First-principles data

When a single Ni adatom at an A step (with a square microfacet) of Pt(111) is calculated with RPBE, the energy change on moving from the terrace to the foot of the step is -0.724 eV.

We ran rev-vdW-DF2 on F in-diffusion at the Si/Ti-terminated C54-TiSi<sub>2</sub>(131) surface (axes a < b < c, 1.4 F atoms/nm², from its most stable site on the surface to that up to 2.15 Å deep) (remark: not checked against measurements; the saddle leads to a state with a displaced host atom) and found that its rate prefactor ν at 300 °C is 1.7e+12 s⁻¹.

When the etch step (*N)SiF3 + HF(g) + H2O(g) → *NH + H2O(g) + SiF4(g) (HF breaking the last Si-N back bond, with H2O as the proton's relay; once the site has reacted with 2 HF; the site also has a dative bond) on β-Si3N4(0001) with 6.0 NH2 and 6.0 NH per nm² (1.50 nm² cell) is calculated with RPBE//r2SCAN+rVV10 (remark: not checked against measurements; the reference surface relaxed to a lower form), the E<sub>rxn</sub>, isolated reactants to isolated products is -1.05 eV, the reaction energy from the separated reactants to the adsorbed products, before desorption is -1.15 eV and the energy required to desorb both product molecules into the gas phase is 0.10 eV.

When the gas-phase reaction RhCl(CO)<sub>2</sub> + CH<sub>3</sub>CH<sub>2</sub>OH → Rh(CH<sub>3</sub>CH<sub>2</sub>O)(CO)<sub>2</sub> + HCl is calculated with ωB97M-V//ωB97X-D3(BJ) (remark: this method missed its lab check on transition metals' reaction enthalpies), the molar reaction enthalpy Δ<sub>r</sub>H at T = 298 K is 51.8 kJ mol⁻¹, the reaction free energy ΔG at 100 °C and 1 bar is 64.8 kJ mol⁻¹, the reaction free energy ΔG at 200 °C and 1 bar is 68.4 kJ mol⁻¹, the reaction free energy ΔG at 300 °C and 1 bar is 71.9 kJ mol⁻¹ and the reaction free energy ΔG at 400 °C and 1 bar is 75.3 kJ mol⁻¹.

When the SiH<sub>2</sub>I<sub>2</sub>* → SiHI<sub>2</sub>* + H* step on IrSi(011) with Si termination, axes b < a < c, and 5.1 F per nm² preadsorbed (1.57 nm² cell) is calculated with rev-vdW-DF2 (remark: the saddle is mainly another motion than the bond's breaking), the length of the breaking Si-H bond in the transition state is 1.62 Å, the rigid-slab imaginary frequency at the first-order saddle point, given as a positive number is 18 cm^-1, the net charge on the adsorbate at the saddle point (Bader partitioning) is 0.45 e and the ΔZPE‡ (forward) is -0.04 eV.

We ran PBE0-D3(BJ)/SMD//B3LYP-D4 on the cleavage of the Ge–Ge bond in the Ge cluster model Ge(GeH<sub>3</sub>)(OH)<sub>2</sub>-GeH<sub>3</sub> by aqueous HF<sub>2</sub>⁻ (2 further explicit waters, etchant at 1 mol/L, direct path with no adduct) (remark: this method missed its lab check; ωB97M-V's barriers for Ge and SiGe are far above those from measured etch rates) and found that its Gibbs free energy barrier at 25 °C (largest rise from the reactants or any preceding minimum) is 119.5 kJ mol⁻¹ and its decadic logarithm of the Eyring–Polanyi rate per bond in s⁻¹ at 25 °C with etchant at 1 mol dm⁻³ is -8.1.

When the gas-phase ligand exchange PtH(CH3)2Cp + SiH4 → PtH2(CH3)Cp + SiH3CH3 is calculated with PW6B95-D3(BJ)//ωB97X-D3(BJ) (remark: not checked against measurements), the enthalpy of activation at 298 K (singlet pathway, from separated reactants) is 186.3 kJ mol⁻¹.

When a Zn atom (bonded to 6 O; to 5 O without the defect; 2.55 Å from the defect) at interstitial H (charge -1; as a hydroxyl; nearest metals Ga at 2.4 Å, Zn at 2.6 Å, In at 2.8 Å, Ga at 3.0 Å and Ga at 3.1 Å) in amorphous In-Ga-Zn-O (In:Ga:Zn = 2:3:1) is calculated with LAK on r2SCAN geometries (remark: such values missed their lab check; a learned potential made the glass; metals trap two of the electrons, and in HSE06 such forms are almost never as stable as charge +1; includes a lasting rearrangement of the glass), the ⁶⁷Zn quadrupolar coupling constant C_Q is 15.4 MHz.

We ran HSE06 (relaxed in HSE06) on F on O's site in amorphous In-Ga oxide (In:Ga = 1:2) (at an O site originally bonded to Ga at 1.90 Å, Ga at 1.90 Å, Ga at 1.97 Å, In at 2.54 Å) (remark: a learned potential made the glass; not checked against measurements; one site in one model) and found that its Fermi level, counted upwards from the conduction band minimum, at which the ion takes two electrons and parts into a neutral O vacancy and a distant ion (charge +1) is 0.42 eV.

We ran r²SCAN on Zn_Al at the Al core of the 30° Shockley partial dislocation in aluminum phosphide (AlP) (F-43m) (Burgers vector 1/6⟨112⟩, line along ⟨110⟩, glide plane (111), core structure: glide set, with its core atoms paired along the line, one defect per 15.5 Å of line) and found that its nearest-neighbour distance of Zn in the bulk, charge state -1 is 2.37 Å and its Löwdin atomic charge on Zn in the bulk (q = -1) is 1.29 e.

When Sn at the coincidence-site interface formed by Ru(0001) and WC-structure TaN(0001) with Ta termination (one solute atom per 1.01 nm², matched at 16:13 surface cells, rotated by 13.9°, TaN strained by 2.2% and 2.2%) is calculated with RPBE (remark: not checked against measurements; an idealized interface, with no sites tried inside the TaN), the minimum segregation energy over all sites, relative to a substitutional site in bulk Ru (negative if bound) is -0.42 eV.

When an O atom (bonded to 1 Ga and 2 Zn; 2.14 Å from the defect) at an O vacancy with one H 4.0 Å away (charge -1; as H on metal; the missing O was bonded to 1 Ga and 2 Zn; the metals nearest to the vacant site are Zn at 1.4 Å, Zn at 1.7 Å, Ga at 2.1 Å, Ga at 3.1 Å and Zn at 3.2 Å) in a-GaZnO (Ga:Zn = 1:2) is calculated with r²SCAN (remark: not checked against measurements; a learned potential made the glass; metals trap two of the electrons, and in HSE06 such forms are almost never as stable as charge +1; without the cell's charged background, about 0.2 eV higher per unit of positive charge; with the core hole its sign may differ), the initial-state O 1s binding energy relative to the average for oxygen in the defect-free film is -0.24 eV and the change in the atom's initial-state O 1s binding energy on introducing the defect is -0.04 eV.